DFT results

CoTi4I3 [Amm2] / r²SCAN / resistivity × mean free path (ρλ) 83.8 10⁻¹⁶ Ω m² / resistivity × electron MFP, best axis 50.1 10⁻¹⁶ Ω m² / signed spin polarisation of the current (majority +, minority −) 52 %
HfTaSi [Fmmm] / r²SCAN / resistivity × mean free path (ρλ) 14.7 10⁻¹⁶ Ω m² / resistivity × electron MFP, best axis 9.4 10⁻¹⁶ Ω m² / ρλ along the worst axis 21.1 10⁻¹⁶ Ω m² / signed spin polarisation of the current (majority +, minority −) 0.00 %